formula  symmetry  case  functional  remark  result
In2AsSb  P3m1, no. 156  -  SCAN  doubtful: it includes the strain energy of another functional's geometry  formation energy -0.21 eV/atom
AlSb (110) surface  -  d_slab = 6.5 Å  MACE-MPA-0+D3(BJ) (machine-learned potential)  -  surface energy σ 0.69 J m⁻²